DFT results

| Formula | Symmetry | System | Method | Remark | Result |
|---|---|---|---|---|---|
| Ru | No. 194 | freestanding [0001]-oriented nanowire, 0.64 nm in diameter,, 10 atoms per repeat | RPBE on rescaled r2SCAN geometries | - | electronic density of states at the Fermi energy, N(EF) 1.31 states/(eV atom) |
| Mo | No. 229 | substrate-free layer, 2.9 nm thick, parallel to the (110) plane, 13 atomic layers, with 7.1 H atoms/nm² adsorbed in an ordered layer on the top face | RPBE on rescaled r2SCAN geometries | - | N(EF) per atom of the conductor 0.712 states/(eV atom) |
| iridium silicide (IrSi) | No. 62 | substrate-free layer, 0.42 nm thick, parallel to the (101) plane, 6 atomic layers, both faces Ir-terminated and cut 0.21 Å above the next Si layer | PBEsol + non-self-consistent spin-orbit coupling on rescaled r2SCAN geometries | partly reconstructed from the ideal cut | electronic density of states at the Fermi energy, N(EF) 0.504 states/(eV atom) |
| Al3Sc | Pm-3m | free-standing 0.78 nm diameter [110] nanowire, 16 atoms per repeat, as Al12Sc4 | r2SCAN | magnetic here, unlike the bulk, perhaps spuriously; functionals differ widely on its moments; its moments gain little, and may vanish with more k-points | electronic density of states at the Fermi energy, N(EF) 0.533 states/(eV atom) |